Compound, Symmetry, Case, Method, Result
γ-BeCu (110) surface, -, 15.1 Å slab, r²SCAN, mean nearest-neighbour distance 2.297 Å; vertical distance between the film's topmost and bottommost nuclei 13.20 Å; shortest interatomic distance d_min 2.268 Å
hexagonal Cr3N (11-20) surface, P6322, 11.5 Å slab, r²SCAN, mean nearest-neighbour distance 1.891 Å; vertical distance between the film's topmost and bottommost nuclei 10.40 Å; shortest interatomic distance d_min 1.839 Å
rhombohedral Ag2Al3 (10-11) surface, R-3m, 7.6 Å slab, r²SCAN, mean nearest-neighbour distance 2.679 Å; vertical distance between the film's topmost and bottommost nuclei 6.641 Å; shortest interatomic distance d_min 2.632 Å
monoclinic Hf2Pt2S3Se5, Cm, "free-standing 2D crystal, layer number N = 1", HSE06+D3, mean nearest-neighbour distance 2.459 Å; thickness between the outermost atoms 3.192 Å; cell length a 7.302 Å; b-axis lattice constant 12.11 Å
monoclinic Sr3NiAu (110) surface, C2/m, 12.0 Å slab, r²SCAN, mean nearest-neighbour distance 2.843 Å; vertical distance between the film's topmost and bottommost nuclei 11.18 Å; shortest interatomic distance d_min 2.213 Å
Ba3Zn4Ge2, C2/m, "(010) surface, 8.8 Å film", r²SCAN, mean nearest-neighbour distance 2.731 Å; vertical distance between the film's topmost and bottommost nuclei 6.978 Å; shortest interatomic distance d_min 2.409 Å
orthorhombic NiAuSn2 (100) surface, Pmmn, 5.8 Å slab, r²SCAN, mean nearest-neighbour distance 2.605 Å; vertical distance between the film's topmost and bottommost nuclei 4.331 Å; shortest interatomic distance d_min 2.516 Å
tetragonal HfAg3 (100) surface, P4/nmm, 6.4 Å slab, r²SCAN, mean nearest-neighbour distance 2.839 Å; vertical distance between the film's topmost and bottommost nuclei 5.297 Å; shortest interatomic distance d_min 2.779 Å